First-principles data

| Compound | System | Functional | Remark | Result |
|---|---|---|---|---|
| disordered RuO2 adlayer on Ru(0001) with surface OH coverage of 3.8 per nm² (model of native RuOx on Ru) | HfCl4 adsorbed on a full inhibitor layer of acetic acid (bound by AcOH + OH* → C2H3O2* + H2O; 3.8 per nm²), less one molecule per cell,, 1.57 nm² cell | r2SCAN+rVV10 | a better pose may have been missed; one patch of a glass that a learned potential made; the reference layer relaxed to a lower form | shortest distance from the molecule's Cl to the surface's H 2.48 Å; shortest distance from the molecule's Cl to the surface's Ru 2.44 Å; shortest distance from the molecule's Hf to the surface's O 1.97 Å; height of the precursor's Hf above the undisturbed layer's top heavy atom -1.4 Å; net Bader charge of the adsorbed molecule 0.00 e |
| amorphous SiO2 with 4.1 OH per 100 Å² of surface | HfCl4 adsorbed on a full inhibitor layer of butyl(dimethylamino)dimethylsilane (bound by SiMe2(nBu)(NMe2) + H* → SiC6H15* + C2H7N; 2.1 per nm²), 1.45 nm² cell | r2SCAN+rVV10 | one patch of a glass that a learned potential made; the slab has a lower form | shortest distance from the molecule's Cl to the surface's H 2.54 Å; shortest distance from the molecule's Hf to the surface's O 2.32 Å; height of the precursor's Hf above the undisturbed layer's top heavy atom -2.1 Å; net Bader charge of the adsorbed molecule -0.02 e |
| amorphous InGaZnO4 with 6.9 OH per 100 Å² of surface | HfCl4 adsorbed on a full inhibitor layer of aniline (bound by aniline + OH* → C6H6N* + H2O; 4.3 per nm²), less one molecule per cell,, 1.16 nm² cell | r2SCAN+rVV10 | one patch of a glass that a learned potential made; the slab has a lower form | shortest distance from the molecule's Cl to the surface's H 2.27 Å; shortest distance from the molecule's Hf to the surface's O 2.19 Å; height of the precursor's Hf above the undisturbed layer's top heavy atom -1.0 Å; net Bader charge of the adsorbed molecule -0.11 e |
| NH2/NH-terminated amorphous Si3N4 (4.3 NH2/nm², 4.3 NH/nm²) | MoCl5 adsorbed on a full inhibitor layer of acetic acid (bound by AcOH + NH2* → C2H3O2* + NH3; 4.3 per nm²), less one molecule per cell,, 1.16 nm² cell | r2SCAN+rVV10 | one patch of a glass that a learned potential made; the slab has a lower form | shortest distance from the molecule's Cl to the surface's H 2.49 Å; shortest distance from the molecule's Mo to an inhibitor's O 2.12 Å; height of the precursor's Mo above the undisturbed layer's top heavy atom 0.5 Å; net Bader charge of the adsorbed molecule -0.15 e |
| amorphous HfO2 with 6.7 OH per 100 Å² of surface | HfCl4 adsorbed on a full inhibitor layer of butanethiol (bound by BuSH + OH* → C4H9S* + H2O; 3.3 per nm²), 1.19 nm² cell | r2SCAN+rVV10 | one patch of a glass that a learned potential made | shortest distance from the molecule's Cl to the surface's H 2.21 Å; shortest distance from the molecule's Hf to the surface's O 2.51 Å; shortest distance from the molecule's Hf to an inhibitor's S 2.61 Å; height of the precursor's Hf above the undisturbed layer's top heavy atom -2.6 Å; net Bader charge of the adsorbed molecule -0.16 e |
| amorphous TiO2 with 4.1 OH per 100 Å² of surface | MoCl5 adsorbed on a full inhibitor layer of bis(dimethylamino)dimethylsilane (bound by SiMe2(NMe2)2 + H* → SiC4H12N* + C2H7N; 2.0 per nm²), less one molecule per cell,, 1.46 nm² cell | r2SCAN+rVV10 | one patch of a glass that a learned potential made | shortest distance from the molecule's Cl to the surface's H 2.31 Å; shortest distance from the molecule's Cl to the surface's Ti 2.51 Å; shortest distance from the molecule's Mo to the surface's O 1.93 Å; height of the precursor's Mo above the undisturbed layer's top heavy atom -0.7 Å; net Bader charge of the adsorbed molecule -0.24 e |